DFT results

According to r²SCAN-D4/SMD//B3LYP-D4, the oxidation of the Si–Si bond in the silicon cluster model SiH2(SiH3)-SiH3 by ClO⁻ in aqueous solution (explicit solvation by 3 extra waters, 1 molar etchant, oxidation in more than one elementary step) (remark: this method missed its lab check) has a Gibbs energy of the reactant complex relative to the separated reactants (25 °C) of 39.8 kJ/mol, a Gibbs energy of the first transition state relative to the separated reactants (Si-O forms, 25 °C) of 52.8 kJ/mol, a Gibbs energy of the intermediate relative to the separated reactants (adduct, 25 °C) of 42.2 kJ/mol, a Gibbs energy of the second transition state relative to the separated reactants (Si-O forms, Si-Si breaks and O-Cl breaks, 25 °C) of 36.6 kJ/mol and a Gibbs energy of the product complex relative to the separated reactants (25 °C) of -427.0 kJ/mol.
According to transition-state theory on ωB97M-V//PBE0-D3(BJ), the gas-phase reaction NbEt5 + NH3 → NbEt4(NH2) + C2H6 (remark: not checked against measurements; the barrier from the reactants' complex may be much higher) has a log10 of the rate per molecule in s⁻¹ under 100 Pa of the co-reactant (200 °C) of -4.1, a log10 of the rate per molecule in s⁻¹ under 100 Pa of the co-reactant (300 °C) of -3.0 and a log10 of the rate per molecule in s⁻¹ under 100 Pa of the co-reactant (400 °C) of -2.2.
According to HSE06 on r²SCAN+rVV10 geometries, an O-site vacancy defect within a 180° ferroelectric domain wall lying in the (100) plane of tetragonal BaTiO3 (film lattice parameters a and b pinned to SrTiO3, defect charge +2, on site (0.5, 0, 0.5) of the non-polar prototype cell, one defect in every 65 Å² of wall plane, wall held planar throughout its motion) (remark: not checked against measurements; may not be converged with the cell's length) has a barrier for the same area of wall without the defect of 0.413 eV.
According to hybrid DFT (HSE06), the W_Mo-V_S defect pair in a free-standing 2H-MoS2 monolayer (remark: such values missed their lab check) has a transition level above valence band (+1/0) of -0.20 eV, a transition level below conduction band (+1/0) of 2.42 eV, a transition level relative to the vacuum level (+1/0) of -6.57 eV, a transition level above valence band (0/-1) of 1.79 eV, a transition level below conduction band (0/-1) of 0.44 eV and a transition level relative to the vacuum level (0/-1) of -4.59 eV.
According to HSE06 ΔSCF on r²SCAN geometries, an In atom (with a share of the trapped electrons; neighbours O at 2.03, 2.12 and 2.18 Å; nearest metal Ga at 2.83 Å; 3.03 Å from the defect) at interstitial H (charge -1; as a hydroxyl; nearest metals Ga at 2.6 Å, In at 2.9 Å, In at 3.0 Å, Ga at 3.8 Å and Zn at 3.8 Å) in InGaZnO4 (amorphous, low density, 4.75 g/cm³) (remark: not checked against measurements; a learned potential made the glass; metals trap two of the electrons, and in HSE06 such forms are almost never as stable as charge +1; without the cell's charged background, about 0.2 eV higher per unit of positive charge) has a core-level In 3d binding-energy shift (relative to its element's mean in the defect-free film) of -0.59 eV.
At the r²SCAN-D4/SMD//B3LYP-D4 level, the aqueous cleavage of the Al-O bond of [Al(OH)3-OSi(OH)3]⁻ (a cluster model of a silicate of Al) by H2O2 (keeping its O-O bond) (explicit solvation by 3 extra H2O, etchant conc. 1 M, alternate mechanism to the lowest found, via initial addition of the new ligand to the metal) (remark: this method missed its lab check; the metal has fewer neighbors than in many solids, so may react far more easily than its film; the metal may hold too few waters; ωB97M-V's barriers on metals are below measured ones; forms with a further bridge, which can be much lower, were left out) shows a Gibbs energy barrier at 25 °C (largest rise from the reactants or any minimum reached first) of 67.2 kJ/mol.
According to hybrid DFT (HSE06), an As dangling bond (backed by one As, one Ga and one In) with S in place of the As near the interface of Al2O3 on As-terminated In0.5Ga0.5As(001) (0.9 Å beneath the top (001) surface of In0.5Ga0.5As, As-terminated, in contact with Al2O3, interface 1) (remark: one site in one model; one charge is only metastable; this method missed its lab check) has a transition level above valence band of In0.5Ga0.5As (0/-1) of 0.78 eV.
At the r²SCAN on HSE06 geometries level, the Ga_i defect in GaP (charge 0, spin 1/2, about Cs symmetry, nucleus: P with 4 Ga at 2.33 to 2.36 Å, 5.16 Å from the atom with the most spin) (remark: this charge is never the stable one; the state is in doubt) shows a net spin on the atom (in its Voronoi cell) of 0.014 electrons.
At the r²SCAN+rVV10//rev-vdW-DF2 level, Al(CH3)F adsorbed on Rh(211) (remark: the same calculation in rev-vdW-DF2 missed its lab check; some starts fell apart, so it may be short-lived; the slab's lower magnetic state isn't used) shows a formation energy (against Al(s), CH4(g), HF(g) and H2(g)) of -3.05 eV.
According to r²SCAN ΔSCF, an In atom (neighbours O at 2.15, 2.21, 2.24, 2.34, 2.35 and 2.57 Å; H at 1.81 Å; nearest metal In at 2.89 Å; 1.81 Å from the defect) at interstitial H (charge -1; as H on metal; nearest metals In at 1.8 Å, In at 2.2 Å, In at 2.5 Å, In at 3.0 Å and In at 3.2 Å) in amorphous In-Ga mixed oxide with a molar In-to-Ga ratio of 2:1 (remark: not checked against measurements; a learned potential made the glass; usually not the lowest form at this charge; includes a lasting rearrangement of the glass; without the cell's charged background, about 0.2 eV higher per unit of positive charge) has a core-level In 3d binding-energy shift (relative to its element's mean in the defect-free film) of 0.16 eV.
At the PBE0-D3(BJ)//ωB97X-D3(BJ) level, gaseous MoMe(CO)2 (name: dicarbonyl(methyl)molybdenum) shows an electronic energy of the quartet relative to the doublet of 0.45 eV.
At the DFT (r2SCAN) level, wz-Al0.67Sc0.33N:Ca,Si with 4.17% Ca and 4.17% Si as percentages of all cation sites (zero pressure, one Al28Sc16Si2Ca2N48 SQS) (remark: the same calculation in HSE06 missed its lab check) shows a calculated band gap (counting any defect levels) of 3.28 eV.